First-principles data

Crystal & Space group & Functional & Volume [Å^3/atom] \\
\hline
CaCoOS & Cmc21 & DFT-PBEsol & 15.6 \\